Calculated properties

Ta-decorated (11-24)[1-100] symmetric tilt grain boundary in hcp Ru, substitutional at Ru site, 1.55 solute atoms/nm²
functional: r²SCAN + Landauer transport
remark: this method missed its lab check on pure metals' clean boundaries; may not be converged
added area-specific resistance vs. the undoped boundary: -0.006 fΩ m²
specific resistance: 0.737 fΩ m²
⟨R⟩, average electron reflection probability: 56.5 %
Landauer conductance per unit area: 0.7670 ×10¹⁵ S/m²

RuAl (CsCl structure) Σ3 (112)[1-10] STGB containing W substituted for Ru, solute coverage 1.15 atoms/nm²
functional: PBEsol + Landauer transport
remark: the same calculation in r2SCAN missed its lab check on pure metals' clean boundaries; may not be converged
added area-specific resistance vs. the undoped boundary: 0.173 fΩ m²
specific resistance: 0.795 fΩ m²
⟨R⟩, average electron reflection probability: 52.0 %
Landauer conductance per unit area: 0.6545 ×10¹⁵ S/m²

S at the Σ3 symmetric tilt GB (coherent twin, plane (112), axis [1-10]) in bcc Mo, substitutional at Mo site, 8.22 solute atoms/nm²
functional: r²SCAN + Landauer transport
remark: this method missed its lab check on pure metals' clean boundaries; the solute changed the boundary's structure; may not be converged
added area-specific resistance vs. the undoped boundary: 0.564 fΩ m²
specific resistance: 1.22 fΩ m²
⟨R⟩, average electron reflection probability: 59.5 %
Landauer conductance per unit area: 0.4858 ×10¹⁵ S/m²

fcc Cu Σ9 (114)[1-10] symmetrical tilt grain boundary containing Ti, substitutional at Cu site, 3.69 solute atoms/nm²
functional: r²SCAN + Landauer transport
remark: this method missed its lab check on pure metals' clean boundaries; a lower structure may exist; may not be converged
added area-specific resistance vs. the undoped boundary: 0.285 fΩ m²
specific resistance: 0.403 fΩ m²
⟨R⟩, average electron reflection probability: 31.3 %
Landauer conductance per unit area: 0.7773 ×10¹⁵ S/m²

F at the (3 -4 0)/(2 -11 10) Σ75 asymmetric GB (52.2°) of fcc Ir, lowest-energy solute arrangement identified, 3.61 per nm²
functional: PBEsol + Landauer transport
remark: the same calculation in r2SCAN missed its lab check on pure metals' clean boundaries; the solute changed the boundary's structure
added area-specific resistance vs. the undoped boundary: 0.12 fΩ m²
specific resistance: 0.693 fΩ m²
mean reflection coefficient for electrons arriving from the (3 -4 0) grain: 58.9 %
mean reflection coefficient for electrons arriving from the (2 -11 10) grain: 58.3 %
Landauer conductance per unit area: 0.8459 ×10¹⁵ S/m²

H-decorated Σ7(321)/[-111] STGB in fcc-Rh, interstitial segregant, 1.23 atoms/nm² of boundary
functional: r²SCAN + Landauer transport
remark: this method missed its lab check on pure metals' clean boundaries; may not be converged
added area-specific resistance vs. the undoped boundary: -0.003 fΩ m²
specific resistance: 0.500 fΩ m²
⟨R⟩, average electron reflection probability: 53.6 %
Landauer conductance per unit area: 1.072 ×10¹⁵ S/m²